{"formula": "AlB2-type TiB₂", "sg": "P6/mmm", "xc": "PBEsol+DMFT", "largest lasting moment of a d shell in the paramagnet [μB]": 0.000, "largest instantaneous moment of a d shell [μB]": 1.552, "mass enhancement of the quasiparticles": 1.085}